crystal	symmetry	system	measured	functional	remark	formation energy [eV per atom]
ordered Mg0.5Cd0.25Zn0.25Se	#6	-	-	PBE	-	-0.95
ordered W0.125Mo0.875N	#8	-	-	PBE	-	-0.41
TiMoCN	#156	-	-	PET-OMAD-S (machine-learned potential)	-	-0.65
SbVSe4	-	ultrathin sheet	-	LDA	doubtful	-0.32
ordered In0.5Ga0.5Sb	#156	-	-	r2SCAN	-	-0.20
BaSrZr2O6	P4/mmm	-	-	PBE	doubtful: it includes the strain energy of another functional's geometry	-3.36
ordered FeS0.25Te0.75	#25	-	-	PET-OMat-S (machine-learned potential)	doubtful: it includes the strain energy of another functional's geometry	-0.12
ordered WSe0.5S1.5	-	ultrathin sheet	-	PET-OMat-S (machine-learned potential)	-	-0.76
SrPbBr4	#129	-	-	r2SCAN+D3(BJ)	-	-1.76
B1 BeO	-	-	BeO (P63mc): formation enthalpy -3.16 eV/atom (298 K)	PBE	-	-2.26
fergusonite LuTaO4	#15	-	-	PBEsol	doubtful: it includes the strain energy of another functional's geometry	-3.36
HfMoN2	#187	-	-	PBEsol	-	-1.09
HfSSe	#156	-	-	LDA	doubtful: it includes the strain energy of another functional's geometry	-1.51
delta-NbN	-	-	NbN (phase not stated): formation enthalpy -235.9 kJ/mol (298 K)	PBE	-	-0.99
ordered ScGa0.5Al0.5Se3	#8	-	-	r2SCAN	-	-1.29
TaReS2Te2	P-6m2	-	-	PBE+D3(BJ)	-	-0.53
W3Ag	#10	-	-	PET-MAD-S 1.6 (machine-learned potential)	-	0.50
Ta2SnPbS4	#187	-	-	PBEsol	-	-0.94
Ru4Ge3Pb	R3	-	-	AM05	doubtful: it includes the strain energy of another functional's geometry	0.01
VNb2N3	#189	-	-	PBE	-	-1.09
LaLu2SbO6	#155	-	-	PBE	-	-2.89
TiPdZn2	#123	-	-	SevenNet-0 (machine-learned potential)	doubtful: it relaxed to a cell whose proportions differ from the given one's by over 8%	-0.42
ordered Zr0.5Ti0.5N	#123	-	-	LDA	-	-2.10
NaInW2O8	P2/c	P2/c order with 100% unlike pairs	-	r2SCAN	-	-2.26